single oxygen vacancy flanked by 2 N that substitute for 2 O, near the interface of amorphous HfO2 on amorphous SiO2, 1.2 Å from interface 1 on the amorphous HfO2 side by HISS (remark: one site in one model; the same calculation in HSE06 missed its lab check) → transition level above valence band of amorphous HfO2 (-1/-2) 4.94 eV
near-interfacial V_O in an amorphous HfO2/Al2O3 bilayer, both layers amorphous, within a-HfO2, 1.9 Å beyond interface 1, first shell of 3 Hf by HSE06 (remark: one site in one model; the glass itself may hold the carrier; the defect moves or rebonds away from this site; a lower structure may be missing; this method missed its lab check) → transition level above valence band of amorphous HfO2 (+2/-2) 4.60 eV, transition level below conduction band of amorphous HfO2 (+2/-2) 0.95 eV, transition level above valence band of amorphous Al2O3 (+2/-2) 4.76 eV, transition level below conduction band of amorphous Al2O3 (+2/-2) 0.68 eV